HSE06 on r2SCAN geometries run on one Zn interstitial in FSG (SiOF) with 7% F, defect charge 0, energetically preferred site of each cell, arithmetic mean over cells (remark: not checked against measurements; the glass is a bond-switching model) finished: E_sol (ref. free Zn atom) = 0.15 eV
PBEsol on rescaled r2SCAN geometries run on cubic iridium in Fm-3m, No. 225, freestanding [100]-oriented nanowire, 1 nm in diameter,, 21 atoms in one repeat length (remark: not checked against measurements) finished: energy ΔE above the bulk crystalline phase (T = 0 K) = 1.257 eV atom⁻¹, energy relative to bulk, normalised to the nominal surface area (T = 0 K) = 3.54 J m-2
r2SCAN+rVV10 run on amorphous Ta2O5 with 4.7 OH/nm², H2 adsorbed on a full inhibitor layer of acetic acid (bound by AcOH + OH* → C2H3O2* + H2O; 3.9 per nm²), 1.27 nm² supercell (remark: one patch of a glass that a learned potential made; the reference surface relaxed to a lower form; the slab has a lower form) finished: shortest H–O distance between the molecule and the surface (H in the molecule, O in the surface) = 2.62 Å, net QTAIM (Bader) charge of the adsorbed species = 0.00 e
ωB97M-V/C-PCM//B3LYP-D4 with no outer waters run on ligand substitution reaction [Au(H2O)4]³⁺ + C2H7NO → [Au(C2H8NO)(OH)(H2O)2]³⁺ + H2O in water, ligand, in any protonation state: ethanolamine (remark: the same calculation in ωB97M-V/SMD missed its lab check; a structure keeps a stray imaginary mode) finished: binding constant expressed as log10 K at 25 °C = 36.8
r2SCAN+rVV10 run on clean Mo(110), MoO2Cl2 adsorbed on a full inhibitor layer of methanethiol (bound by MeSH → CH3S* + ½ H2; 7.8 per nm²), 1.54 nm² supercell (remark: the adsorbed precursor is ionized, so this holds only at about one per cell) finished: shortest distance from the molecule's Mo to an inhibitor's H = 2.99 Å, z(Mo, precursor) − z(top heavy atom, undisturbed layer) = 2.9 Å, net QTAIM (Bader) charge of the adsorbed species = -0.69 e
transition-state theory on optB88-vdW//r2SCAN+rVV10 run on amorphous Si3N4 film surface with NH2 and NH site densities of 4.3 and 4.3 nm⁻², respectively, RuO4 adsorbed on a full inhibitor layer of butanal (bound by butanal → C4H8O*; 0.9 per nm²), 1.16 nm² supercell (remark: not checked against measurements; one patch of a glass that a learned potential made; the slab has a lower form; with estimated vibrations) finished: molecular desorption activation energy from the local Arrhenius slope at 250 °C = 0.71 eV, base-10 logarithm of the rate constant for desorption of the intact molecule in s⁻¹ at 150 °C = 6.9, base-10 logarithm of the rate constant for desorption of the intact molecule in s⁻¹ at 250 °C = 8.5, base-10 logarithm of the rate constant for desorption of the intact molecule in s⁻¹ at 350 °C = 9.6
r2SCAN + dilute-defect thermodynamics with r2SCAN vibrations run on cubic Al2Y in Fd-3m, No. 227, Y-on-Al antisite (remark: not checked against measurements) finished: lg cd at thermal equilibrium, 400 °C, stoichiometric material, cd per lattice site = -13.3, base-10 logarithm of the equilibrium number of defects per lattice site at 400 °C in off-stoichiometric material with 0.2 at.% excess aluminum = -23.1, base-10 logarithm of the equilibrium number of defects per lattice site at 400 °C in off-stoichiometric material with 0.2 at.% excess yttrium = -2.7
LC-ωPBE-D3(BJ)/SMD//B3LYP-D4 run on formation of In(OH)2(NH2)(H2O) and In(OH)3(H2O) from H2O and In(OH)2(NHIn(OH)2(H2O))(H2O) in aqueous solution, non-ionized species at 1 mol·L⁻¹ in pure water, solvent not modeled explicitly (remark: checked against only a few measurements) finished: ΔG at 25 °C = -5.6 kJ/mol
r2SCAN+rVV10 run on bare Si(100) slab with p(2×2) dimer buckling, surface Si atom (bonded to 3 Si, and to C of the adsorbate; 0.2 Å below the adsorbate-free surface's top heavy atom) beside reacted AlMe2Cl (split into CH3AlCl (on Si) and CH3 (on Si)), adsorbed at a surface density of 0.85 × 10¹⁴ per cm² (remark: other products may be lower) finished: minimum bond distance r_min(Si–Si) = 2.37 Å, length of the longest silicon–silicon bond = 2.41 Å, bond length between surface Si and adsorbate C = 1.88 Å
DFT (PBEsol) run on B at the Mo(110)/TaN(0001) coincidence interface with Ta-terminated WC-type TaN, 1 solute per 1.05 nm², 15:14 surface unit cell match, twist angle 0.4°, TaN strain 1.4% and -0.7% (remark: the same calculation in r2SCAN missed its lab check; an idealized interface, with no sites tried inside the TaN) finished: Rice-Wang change in work of separation per solute atom, solute on the Mo fracture surface (negative if embrittling) = 0.26 eV
ωB97M-V//ωB97X-D3(BJ) run on gas-phase I-loss channel [BiI2]⁺ → [BiI]⁺ + I (remark: not checked against measurements) finished: dissociation energy D_0 = 1.62 eV
transition-state theory on ωB97M-V//r2SCAN+rVV10 run on hydroxylated m-ZrO2(-111) slab carrying 4.5 bridging OH per nm², reaction [C2H5O]* + HfCl4 → Cl* + [C2H5O]HfCl3* at a full inhibitor layer of ethanol (bound by EtOH + OH* → C2H5O* + H2O; 4.5 per nm²), at a gas pressure of 10 Pa, in a 1.33 nm² simulation cell (remark: not checked against measurements; from a constrained structure, not a true saddle; in the adsorbed product the ligand only bridges to the surface; other bonds change too; with estimated vibrations) finished: common logarithm of the rate coefficient for the reverse process (per second) at 250 °C = -7.4
PBE0-D3(BJ)//ωB97X-D3(BJ) run on gas-phase dissociation Se(vinyl) → Se + C2H3 (remark: not checked against measurements) finished: bond cleavage energy at 0 K = 3.27 eV
r2SCAN-D4//PBE0-D3(BJ) run on gas-phase reaction ZnMe2(PH3) → ZnMe2 + PH3 (remark: not checked against measurements; a ligand is only loosely held) finished: bond dissociation energy at 298 K (as an enthalpy) = 8.6 kJ/mol
DFT (PBEsol) run on wurtzite AlN with Ca on 16.7% of the cation sites and Hf on 16.7% of the cation sites, (0001) film at 0% biaxial strain, one quasi-random Al32Ca8Hf8N48 cell (remark: not checked against measurements) finished: static dielectric constant perpendicular to c at fixed strain = 10.27, κ33 (static, fixed strain) = 13.26
r2SCAN + transition-state theory run on an O vacancy in amorphous In-Ga-Zn oxide (In:Ga:Zn = 3:1:2), 168-atom sample no. 2 (remark: a learned potential made the glass; not checked against measurements) finished: log10 of the defect diffusion coefficient in cm²/s for charge state +2 at 100 °C = -22.6, log10 of the defect diffusion coefficient in cm²/s for charge state +2 at 200 °C = -18.3, log10 of the defect diffusion coefficient in cm²/s for charge state +2 at 300 °C = -15.4, log10 of the defect diffusion coefficient in cm²/s for charge state +2 at 400 °C = -13.4
r2SCAN + spin-orbit coupling run on cubic CaSn3 in Pm-3m, No. 221, r2SCAN lattice parameters and atomic positions (remark: the lattice has imaginary phonons at 295 K in one or more functionals) finished: ρλ at constant λ = 21.1 ×10⁻¹⁶ Ω m²
transition-state theory on optB88-vdW//r2SCAN+rVV10 run on clean Ru(0001), reaction HfCp2Cl2 → C10H9Cl2Hf* + H* (by C-H scission; HfCp2Cl2 = dichlorobis(cyclopentadienyl)hafnium) at a full inhibitor layer of acetic acid (bound by AcOH → C2H3O2* + ½ H2; 7.6 per nm²), less one molecule per cell,, at a gas pressure of 10 Pa, in a 1.57 nm² simulation cell (remark: not checked against measurements; assumes that the H is carried off; with estimated vibrations) finished: lg(r_net / s⁻¹) per site, competing pathways excluded, T = 150 °C = -25.3, lg(r_net / s⁻¹) per site, competing pathways excluded, T = 250 °C = -20.8, lg(r_net / s⁻¹) per site, competing pathways excluded, T = 350 °C = -17.7
r2SCAN meta-GGA run on tetragonal molybdenum disilicide in I4/mmm, No. 139, diffusion of interstitial Sn finished: net Bader charge of the Sn atom in the transition state = -0.53 e, Sn magnetic moment at the saddle point = 0.0 μ_B, transition-state relaxation volume = 34.0 Å3, minimum Sn-Si distance at the transition state = 2.39 Å, minimum Sn-Mo distance at the transition state = 2.64 Å
r2SCAN+rVV10 run on CF4 adsorbed on bare amorphous InGaZnO4, coverage 0.86 per nm², intact (remark: one small patch, and a learned potential made the glass) finished: adsorbate net charge from Bader analysis = -0.04 e, adsorption-induced vacuum level shift = -0.12 eV
PBE0-D3(BJ)//ωB97X-D3(BJ) run on free-electron attachment to gas-phase Bi(OH) producing the atomic bismuth anion and neutral OH (remark: not checked against measurements) finished: thermochemical onset at 0 K = 1.59 eV
PBEsol on r2SCAN geometries run on single interstitial Ga atom in a-SiBCN:H with 8% H, mean of per-cell minimum-energy sites (remark: not checked against measurements; the glass is a bond-switching model; the guest binds to a flaw of the glass in some cells) finished: (0/+) charge transition level above the VBM = 1.25 eV
optB88-vdW//rev-vdW-DF2 run on elementary step Mo(NH2)Br2* → Mo(HBr)(NH)Br* on β-Mo2N(001) with Mo/N termination (remark: this method puts whole depositions too far uphill; the program warned about an electronic state) finished: reaction energy for separately adsorbed reactants and products = 1.82 eV
PBE0-D3(BJ)/SMD//B3LYP-D4 run on Si-N bond breaking by H2O (H3PO4-assisted, aqueous, Si3N4 cluster model Si(NH2)3-NHSiH3), explicit solvation by 3 further H2O, 1 mol/L etchant, second pathway other than the lowest identified, proceeding associatively (remark: this method missed its lab check; ωB97M-V's Si-N barriers are far below those from measured etch rates) finished: Gibbs free energy barrier at 25 °C (largest rise from the reactants or any preceding minimum) = 73.9 kJ/mol